Simulation summary

Calculations on the reaction BuSH → SBu* + H* (by S-H scission, opening one of the surface's Si-O bonds; BuSH = butanethiol) on methylated amorphous SiO2 with 2.8 Si-CH3/nm² and 1.4 OH/nm² (model of SiOCH) (supercell area 1.45 nm², p_gas = 10 Pa) with transition-state theory on ωB97M-V//r2SCAN+rVV10 (remark: r2SCAN+rVV10 missed its lab check on sticking probabilities; one patch of a glass that a learned potential made; the slab may have a lower form) yield an Arrhenius activation energy of the surface reaction starting from the adsorbed state at 250 °C of 1.54 eV, a log10 of the first-order rate constant for reaction of the adsorbed species, in s⁻¹, at 250 °C of -3.2, a common logarithm of the rate coefficient for the reverse process (per second) at 250 °C of 1.8 and a log10(forward TOF / s⁻¹) at 250 °C, without the back reaction of -9.4.
With DFT (PBEsol), we obtain for rutile TiO2 with 1 Al for Ti and 1 F for O in 8 formula units (lowest arrangement found, (110) film at 0% biaxial strain, space group Cm, the ideal rutile cell's axes a ≤ b) (remark: not checked against measurements; undoped rutile TiO2 comes out much too soft; includes local shifts around the defects) an average Ti polar off-centering along a of 0.015 angstrom, an average polar displacement of Ti along b of 0.015 angstrom and an average polar displacement of Ti along c of 0.057 angstrom.
With r2SCAN with half a core hole, we obtain for an O atom (neighbours Ga at 1.87 Å (which has 4 O), Ga at 1.88 Å (5 O), Ga at 1.89 Å (4 O); 2.4 Å from the defect) at an O vacancy (charge 0; the missing O was bonded to 4 Ga; nearest metals Ga at 1.5 Å, Ga at 1.8 Å, Ga at 2.3 Å, Ga at 2.3 Å and Ga at 3.4 Å) in amorphous Ga2O3 (1 eV broadening, energy scale calibrated to ZnO's measured peak) (remark: such values missed their lab check; a learned potential made the glass) an O K-edge absorption onset at a cross section of 0.25 Mb of 532.99 eV, a spectral centroid Ec of the oxygen K-edge absorption in the range 528 to 548 eV of 539.43 eV, an O K-edge XANES peak energy (peak 1 of 3) of 536.5 eV, an absorption peak position E_peak at the O K edge (peak 2 of 3) of 539.2 eV and an energy position of peak 3 of 3 in the O K-edge absorption spectrum of 544.4 eV.
With r2SCAN+rVV10, we obtain for the reaction Hf(NEtMe)4 → C12H31HfN4* + H* (by C-H scission; Hf(NEtMe)4 = tetrakis(ethylmethylamido)hafnium) at a full inhibitor layer of ethanol (bound by EtOH → C2H5O* + ½ H2; 4.7 per nm²), less one molecule per cell, on bare Cu(111) (1.48 nm² cell) a Bader charge on the reacting Cu atom in the transition state of 0.08 e, a Bader charge on the reacting C atom in the transition state of 0.56 e and a Bader charge on the reacting H atom in the transition state of -0.28 e.
Calculations on the gas-phase reaction SiH2(PH3) → SiH2 + PH3 with a collision-limit estimate on ωB97M(2)//PBE0-D3(BJ) (remark: not checked against measurements) yield an upper limit of log10 k∞ (k∞ in s⁻¹) at 200 °C of 6.3, an upper limit of log10 k∞ (k∞ in s⁻¹) at 300 °C of 8.1 and an upper limit of log10 k∞ (k∞ in s⁻¹) at 400 °C of 9.3.
With RPBE + defect scattering theory, we obtain for a Pd substitutional on Ru in RuAl (Pm-3m, cubic) (remark: not checked against measurements) a residual resistivity per atomic percent in the dilute limit of 2.05 μΩ cm per at.%.
Calculations on the gas-phase dissociative ionization e⁻ + GaH2(OiPr) → GaH2 + OiPr⁺ (rearranged) + 2 e⁻ with B2GP-PLYP-D3(BJ)//ωB97X-D3(BJ) (remark: not checked against measurements) yield a thermochemical reaction threshold ΔE(0 K) of 9.77 eV.
With harmonic transition-state theory on RPBE//rev-vdW-DF2, we obtain for Al(N(CH3)2)3I* → Al(N(CH3)2)3* + I* on the Al-terminated Al3Ti(110) surface a log10 of the forward rate coefficient in s⁻¹ at 200 °C of 9.4, a log10 of the forward rate coefficient in s⁻¹ at 300 °C of 10.1, a log10 of the forward rate coefficient in s⁻¹ at 400 °C of 10.7 and a log10 of the backward rate constant in site⁻¹ s⁻¹ at 300 °C and unit coverages of 2.7.
With B3LYP-D4/C-PCM, we obtain for the second transition state in the aqueous cleavage of the Si-O bond of Si(OH)3-OB(OH)2 (a cluster model of borosilicate glass) by water (helped by H3PO4) (3 further explicit waters, etchant at 1 mol/L, associative path; at this point: 2 H transfers) an interatomic distance r(Si-O) for the bond to the departing group of 1.811 angstrom and an imaginary frequency magnitude of 515 cm⁻¹.
Calculations on the etch step HBr(g) → Br (on 1 Ga) + H (on 1 O) (HBr splitting its H-Br bond, starting over Zn and O) on amorphous InGaZnO4 surface with an OH density of 6.9 nm⁻² (cell area 1.16 nm²) with ωB97M-V//r2SCAN+rVV10 (remark: not checked against measurements; one patch of a glass that a learned potential made; the surface is metastable, as it has a lower form) yield a reaction energy from the separated reactants to the product of -1.23 eV.
Calculations on the Ga vacancy in zinc-blende GaAs (total spin moment of 3 μB in the 0 charge state and 2 μB in the -1 charge state) with DD-r2SCAN (remark: the spin is unsure; the carrier changes its orbital on the way; from an extrapolated curve; such barriers missed their lab check, and real ones can be far lower) yield a classical electron capture barrier at charge 0 from the configuration coordinate diagram of 0.55 eV and a classical barrier to hole trapping by the defect in charge state -1, from configuration-coordinate curves of 0.01 eV.
With HSE06 ΔSCF on r2SCAN+rVV10 geometries, we obtain for a surface Zr atom (bonded to 6 O, and to S of the adsorbate; 1.2 Å below the adsorbate-free surface's top heavy atom) beside reacted BuSH (split into C4H9S (on Zr) and H (on O)) on hydroxyl-covered monoclinic ZrO2(-111) with a bridging OH density of 4.5 × 10¹⁴ cm⁻² (coverage = 0.75/nm2) (remark: its lab check passed, but had no case like this; its calibration, in a metal, may not carry over; other products may be lower; less sure for a transition metal in a compound) a Zr 3d5/2 BE (vs. E_vac of the adsorbate-free surface, one-point calibration to experiment) of 186.05 eV.
With HSE06 on r2SCAN+rVV10 geometries, we obtain for GaN in the flat-layer P6_3/mmc-type hexagonal structure (planarity imposed), with Ca on 16.7% and Si on 16.7% of cation sites (fully relaxed Ga32Ca8Si8N48 supercell, one special quasi-random structure) (remark: not checked against measurements) a relative energy with respect to the wurtzite phase of 419.9 meV per formula unit.
Calculations on Ru(C2H4)Cp(CO)2 adsorbed on Ru(10-11) with rev-vdW-DF2 (remark: a ligand is bound by another atom than usual; some starts fell apart, so it may be short-lived) yield a total net Bader charge summed over the adsorbate atoms of -1.01 e, a ΔWF on adsorption, 1.59 nm² per adsorbate of -0.34 eV and a highest harmonic vibrational frequency of the adsorbate of 3123 cm⁻¹.
With DFT (r2SCAN), we obtain for an H atom (neighbours Ga at 1.71 Å (which has 3 O), Zn at 1.74 Å (3 O); nearest O at 2.79 and 2.91 Å) at an O vacancy holding one H (charge +1; as H on metal; the missing O was bonded to 1 Ga and 2 Zn; nearest metals Zn at 1.9 Å, Ga at 1.9 Å, Zn at 2.3 Å, Zn at 3.5 Å and In at 3.6 Å) in a-InGaZnO (In:Ga:Zn = 1:1:4) (remark: such values missed their lab check, which had only other elements; a learned potential made the glass) a ²H C_Q of 0.049 MHz and a η (EFG) of 0.72.
With r2SCAN+rVV10, we obtain for a 4-atom Co cluster on Ta(110) (lowest form found, unreacted with the surface) (remark: this method missed its lab check; the reference is hcp Co, though this method puts fcc lower) an excess energy per atom relative to the bulk metal of 0.20 eV.
Calculations on CH3CH2OH* dissociation to CH3CH2O* + H* at the (111) surface of rhodium with harmonic transition-state theory on rev-vdW-DF2 (remark: this method missed its lab check on barriers) yield a log10 of the forward rate coefficient in s⁻¹ at 200 °C of 6.5, a log10 of the forward rate coefficient in s⁻¹ at 300 °C of 7.6, a log10 of the forward rate coefficient in s⁻¹ at 400 °C of 8.4, a log10 of the backward rate constant in site⁻¹ s⁻¹ at 300 °C and unit coverages of 5.1 and a common logarithm of the reaction probability per molecule striking the surface from the gas at 300 °C of -2.5.
With r2SCAN-D4//ωB97X-D3(BJ), we obtain for the gas-phase dissociative ionization e⁻ + ZnCl(iPr-amd) → Zn(iPr-amd) + Cl⁺ + 2 e⁻ (iPr-amd: N,N'-diisopropylacetamidinato) (remark: not checked against measurements) a thermochemical reaction threshold ΔE(0 K) of 17.69 eV.
Calculations on the addition reaction MoO2Cl2 + HCHO → Mo(HCOO)(OH)Cl2 in the gas phase with PBE0-D3(BJ)//ωB97X-D3(BJ) (remark: not checked against measurements) yield a relative enthalpy of the triplet transition state for step 1 of 2 at 298 K (separated reactants = 0) of 232.0 kJ mol⁻¹.
With transition-state theory on optB88-vdW//r2SCAN+rVV10, we obtain for the reaction thiophene → C4H4S* (with its ring open) on bare TiN(100) (1.16 nm² cell, gas at 10 Pa) (remark: r2SCAN+rVV10 missed its lab check on sticking probabilities) an Arrhenius activation energy of the surface reaction starting from the adsorbed state at 250 °C of 0.78 eV, a log10 of the first-order rate constant for reaction of the adsorbed species, in s⁻¹, at 250 °C of 6.2, a common logarithm of the rate coefficient for the reverse process (per second) at 250 °C of 8.5 and a log10(forward TOF / s⁻¹) at 250 °C, without the back reaction of 2.2.
Calculations on solid Ga(C17H30N3)(Me)2 (C17H30N3 has SMILES C1CCC(N=C([N-]C2CCCCC2)N2CCCC2)CC1) (molecular crystal, space group Pbcn, 4 formula units per primitive cell, hypothetical packing copied from the Al analogue) with PBE0-D4//rev-vdW-DF2 (remark: the same calculation in rev-vdW-DF2 missed its lab check on differences between like compounds) yield a static energy of sublimation ΔE_sub, phonons and molecular vibrations excluded of 122.7 kJ mol⁻¹, a molar enthalpy of sublimation at T = 298 K, taken as the electronic sublimation energy minus 2RT of 117.7 kJ mol⁻¹ and a dispersion component (D4) of the static energy of sublimation of 145.0 kJ mol⁻¹.
Calculations on N on C's site next to interstitial N in 4H-SiC (P63mc) (4H polytype, charge +1, spin 1/2, on the quasi-cubic site of C, about Cs symmetry, nucleus: C with 4 Si at 1.86 to 1.89 Å, 2.83 Å from the atom with the most spin, mean of 2 alike) with PBEsol on HSE06 geometries yield an isotropic HFCC for ¹³C of 13.2 MHz, an axial component b of the carbon-13 hyperfine tensor (A∥ = a + 2b) of 2.98 MHz and a net unpaired spin inside the atomic Voronoi polyhedron of 0.028 electrons.
With r2SCAN+rVV10, we obtain for the band of the symmetric Si-Cl stretch of Cl bonded to Si (mixed with the skeletal bend at Si bonded to C, two Cl and N; one mode per cell) at the reacting site after the step N-H* + Si(nPr)Cl3 → N-Si(nPr)Cl2* + HCl on β-Si3N4(0001) (NH2: 6.0 nm⁻², NH: 6.0 nm⁻²) (simulation cell of 1.5 nm²) (remark: the product may have lower forms) a d_avg of the bonds involved in the stretching mode of 2.072 angstrom and a Cartesian spring constant between the bonded atoms along the internuclear axis of 12.1 eV/Å².
Calculations on the reaction CH2CH* → CH2C* + H* on Si-terminated ZrSi2(021) (axes c < a < b) with harmonic transition-state theory on optB88-vdW//rev-vdW-DF2 (remark: the same calculation in rev-vdW-DF2 missed its lab check on barriers) yield a log10 of the forward rate coefficient in s⁻¹ at 200 °C of 4.2, a log10 of the forward rate coefficient in s⁻¹ at 300 °C of 5.7, a log10 of the forward rate coefficient in s⁻¹ at 400 °C of 6.8 and a log10 of the backward rate constant in site⁻¹ s⁻¹ at 300 °C and unit coverages of 7.4.
Calculations on a Si atom (bonded to N and 3 C) of intact adsorbed SiMe3(NMe2) on OH-terminated amorphous Al2O3 (7.2 OH nm⁻²) (coverage = 0.90/nm2) with HSE06 ΔSCF on r2SCAN+rVV10 geometries (remark: its lab check passed, but had no case like this; one small patch, and a learned potential made the glass; the surface is metastable, as it has a lower form) yield a Si 2p3/2 BE (vs. E_vac of the adsorbate-free surface, one-point calibration to experiment) of 106.37 eV.
With RPBE, we obtain for a single Mo adatom on Mo(110) with Sb in a quarter of its top layer (remark: not checked against measurements; the added element's arrangement is assumed) an Ea (exchange mechanism, adatom with surface atom) of 0.304 eV.
With DFT (r2SCAN), we obtain for PtIn (C2/m, monoclinic) (r2SCAN-relaxed structure, b < c < a) a Fermi velocity averaged over the Fermi surface of 7.84 ×10⁵ m/s.
Calculations on Si randomly substituted for Mo in Mo3Si (Pm-3n, cubic) (defect-to-lattice-site ratio 6.2:100, corresponding to 8% of the molybdenum positions) with DFT (PBEsol) yield a density of states at the Fermi level of 0.53 states/(eV atom).
With B2GP-PLYP-D3(BJ)//ωB97X-D3(BJ), we obtain for gas-phase negative ion formation via e⁻ + YCl3 → YCl2 + Cl⁻ (remark: not checked against measurements) a thermochemical reaction threshold ΔE(0 K) of 1.72 eV.
With optB88-vdW//PBE0-D3(BJ), we obtain for the gas-phase reaction OCHNCO → HCO + NCO (remark: not checked against measurements) an enthalpy change for the reaction at 298 K of 384.6 kJ mol⁻¹.
Calculations on a Sn atom (bonded to 4 N, and to O of the surface) of intact adsorbed Sn(NMe2)4 on amorphous HfO2 with 6.7 OH per nm² (coverage 0.84 per nm²) with r2SCAN ΔSCF on r2SCAN+rVV10 geometries (remark: not checked against measurements; one small patch, and a learned potential made the glass; at best metastable, as a reacted form is lower; a bond of the surface opens) yield a core-level Sn 3d5/2 binding-energy shift (relative to Sn bonded to 4 N in gaseous Sn(NMe2)4) of -0.41 eV, an initial-state part of the Sn 3d5/2 shift (relative to Sn bonded to 4 N in gaseous Sn(NMe2)4) of 0.42 eV and a final-state (screening) part of the Sn 3d5/2 shift (relative to Sn bonded to 4 N in gaseous Sn(NMe2)4) of -0.83 eV.
Calculations on the gas-phase dissociative ionization e⁻ + GaCl2(dmp) → GaCl(dmp) + Cl⁺ + 2 e⁻ (dmp: 3-dimethylaminopropyl) with PBE0-D3(BJ)//ωB97X-D3(BJ) (remark: not checked against measurements) yield a thermochemical reaction threshold ΔE(0 K) of 17.59 eV.